Calculated properties

DFT-HSE06 predicts that Ti2S3Se in Pm (remark: doubtful: it includes the strain energy of another functional's geometry) has a heat of formation of -1.42 eV atom⁻¹.
MS2 predicts that orthorhombic BaZn₂SiGe in Imm2 has a heat of formation of -0.24 eV atom⁻¹.
MACE-MPA-0 (machine-learned potential) predicts that rhombohedral Ti₂HfMo₂ in R3̄m has a heat of formation of -0.10 eV atom⁻¹.
DFT-HSE06 gives Sr4As2N in I4/mmm (remark: doubtful: it includes the strain energy of another functional's geometry) a heat of formation of -0.93 eV atom⁻¹.
DFT-r2SCAN predicts that trigonal WTaNb₂C₂ in P3m1 has a heat of formation of -0.52 eV atom⁻¹.
N12 predicts that tetragonal CuHg₂GaSe₄ in I4̄2m has a heat of formation of -0.30 eV atom⁻¹.
r²SCAN+rVV10 predicts that rhombohedral Ra₄AsP₃H₄ in R3m (remark: doubtful: it includes the strain energy of another functional's geometry) has a heat of formation of -0.82 eV atom⁻¹.
DFT-PBEsol predicts that MgCdSeS in Pmm2 has a heat of formation of -0.91 eV atom⁻¹.
rMS-RPBEl gives cubic Ta₂NbRe in Fm3̄m a heat of formation of -0.25 eV atom⁻¹.
MS0 gives LuInV2O8 in I-4m2 a heat of formation of -2.63 eV atom⁻¹.
AM05 gives orthorhombic TiIrCu in Cmcm (remark: doubtful: it includes the strain energy of another functional's geometry) a heat of formation of -0.48 eV atom⁻¹.
r²SCAN+rVV10+SOC gives MgBi2Te4 in R-3m a heat of formation of -0.41 eV atom⁻¹.
DFT-r2SCAN gives orthorhombic ZrSi₂CGe₂ in Imm2 a heat of formation of 0.08 eV atom⁻¹.
DFT-r2SCAN gives hexagonal Sc₃In₄Si₂ in P6̄2m a heat of formation of -0.31 eV atom⁻¹.
DFT-HSE06 gives tetragonal Al₂SnTe in I4̄2d a heat of formation of -0.18 eV atom⁻¹.
DFT-HSE06 gives tetragonal CaNiGeSi₂ in I4mm a heat of formation of -0.45 eV atom⁻¹.
DFT-PBEsol predicts that trigonal CsRb₂At₃ in P3̄m1 has a heat of formation of -1.47 eV atom⁻¹.
optB88-vdW gives Cd3Ge3S2Se2Te2 in Cm a heat of formation of -0.42 eV atom⁻¹.
r²SCAN+rVV10 predicts that TiSn2S6 in C2/m (remark: doubtful: it includes the strain energy of another functional's geometry) has a heat of formation of -0.87 eV atom⁻¹.
PET-OMAD-S (machine-learned potential) gives CuZn2Ge in Pmm2 (remark: doubtful: it relaxed to a cell whose proportions differ from the given one's by over 8%) a heat of formation of 0.08 eV atom⁻¹.
DFT-PBEsol gives tetragonal Sr₂ScAg₃ in P4/mmm a heat of formation of -0.22 eV atom⁻¹.
DFT (LDA) gives orthorhombic YCoAl₂ in Cmcm (remark: doubtful: it includes the strain energy of another functional's geometry) a heat of formation of -0.58 eV atom⁻¹.
RPA@r²SCAN predicts that Nb4InGa in C2/m (remark: doubtful: it includes the strain energy of another functional's geometry) has a heat of formation of -0.12 eV atom⁻¹.
GAM predicts that monoclinic Pd₂Te₂I₃Br in Pm (remark: doubtful: it includes the strain energy of another functional's geometry) has a heat of formation of -0.22 eV atom⁻¹.